Al1 As1 In1 Sb1 [P3m1], Zn atom occupying an Al lattice site, 1-in-9 replacement / DFT-r2SCAN / lattice constant a 4.319 Å / lattice constant c 7.136 Å / mean distance from the doped site to its 4 nearest neighbours 2.584 Å / change in volume per atom -0.346 %
Cu2ZnCdGa2S6 [P1] / PET-OMat-S (machine-learned potential) / shear modulus (Hill average) 29.82 GPa / Young's modulus (Hill average) 78.01 GPa / highest zone-centre vibration of the computed cell 348.8 cm⁻¹ / energy of mixing from CuCdGaS3 and CuZnGaS3 in the Cm structure -1.026 meV/atom / Poisson's ratio (Hill average) 0.308 / longitudinal speed of sound in a polycrystal 4.983 km/s
hafnium titanium sulfide (HfTiS₄) [C2/m], sheet, 3L / HISS / calculated smallest direct gap 1.574 eV
Ni2SnSb, (010) film, about 10 Å thick (on the ordered crystal's own axes), with Au for the outermost Sn / DFT-HSE06 / density of states within about 0.2 eV of the Fermi level 0.461 states/eV per atom
CaSn2S5 [Pmmn] / N12 (remark: doubtful: it includes the strain energy of another functional's geometry) / formation energy -0.69 eV per atom
cobalt aluminum silicide (Co₂AlSi₂) [P3̄m1], Mg atom occupying a Si lattice site, 25% Mg doping / DFT-HSE06 / density of states within about 0.4 eV of the Fermi level 0.452 states/eV per atom
Ta₈Pd intermetallic [I4/mmm] / HSE03 / density of states within about 0.4 eV of the Fermi level 0.714 states/eV per atom
beta-H₃Fe₂O₃Cl, Co atom occupying a Fe lattice site (4-fold site), 1-in-8 replacement / DFT-r2SCAN (remark: doubtful: the reference from which the result counts may be unsound) / substitution energy 0.08 eV
Co₂NiCu₂ intermetallic [I4mm], (110) face, 5.2 Å thick film / DFT-r2SCAN (remark: doubtful: it includes the strain energy of another functional's geometry) / surface energy 2.12 J/m²
RuIr₂Co intermetallic [P4/mmm], (110) face, 3.8 Å thick film / HISS (remark: doubtful) / work function 4.91 eV
strontium iridium rhodium antimonide (Sr₂IrRh₄Sb₃) [P4̄m2], neutral Sb vacancy (5-fold site), supercell of 30 atoms / DFT-PBEsol / density of states within about 0.4 eV of the Fermi level 0.695 states/eV per atom
PtCu₃ intermetallic [P6₃/mmc], (0001) face, 10.6 Å thick film / r2SCAN+SOC / surface energy 1.61 J/m²
CdHg2Se3 [Cc] / Stillinger-Weber (force field) / volume 28.0 Å³ per atom
MoWRu₅Cu intermetallic [Amm2] / N12 / density of states within about 0.4 eV of the Fermi level 0.820 states/eV per atom
La4BiAsPTe [P2/m] / r2SCAN+SOC (remark: doubtful: it includes the strain energy of another functional's geometry) / energy of mixing from La4BiAs2Te and La4BiP2Te in the P2/m structure 0.226 meV/atom
1T-SnS₂, B atom occupying a Sn lattice site, 1-in-9 replacement / DFT-r2SCAN / calculated widest gap near the Fermi level 1.167 eV / calculated gap between filled and empty levels 0.103 eV [expt.: undoped SnS2 (P-3m1): band gap 2.2 eV (298 K, direct)]
Mg₅La₆Ag intermetallic [Cmmm] / DFT-HSE06 / density of states within about 0.4 eV of the Fermi level 0.847 states/eV per atom
L21 Co₂FeAl, Zn atom occupying a Co lattice site, 1-in-16 replacement / DFT-PBEsol / density of states within about 0.4 eV of the Fermi level 0.502 states/eV per atom / spin polarisation near the Fermi level -16.56 % / largest spin moment on one atom 2.741 μB
strontium gallium niobium oxide (Sr₂GaNbO₆) [I4/m], (100) face, 11.1 Å thick film / MACE-MPA-0 (machine-learned potential) / surface energy 0.97 J/m²
Mn1 N1 Si1 Y1 [P4/nmm] / DFT-PBEsol / bulk modulus 163 GPa
lead cadmium iodide (PbCdI₄) [C2/m], sheet, 1L / vdW-DF-cx (remark: doubtful) / mean electron effective mass 0.75 electron masses
W₃Mo₃Pt₂ intermetallic [P4mm], Pd atom occupying a Pt lattice site (next to 4 Mo and 8 W), 1-in-8 replacement / DFT-r2SCAN / lattice constant a 3.953 Å / lattice constant c 7.923 Å / mean distance from the doped site to its 12 nearest neighbours 2.796 Å / change in volume per atom -0.068 %
chromium nitride (Cr₃N) [P312], neutral interstitial He, N-rich environment, 24 atoms per supercell / DFT-HSE06 (remark: doubtful: it includes the strain energy of another functional's geometry) / formation energy 2.57 eV
Al4 As4 Ga3 N3 [Imm2] / DFT-PBEsol / formation energy -0.34 eV per atom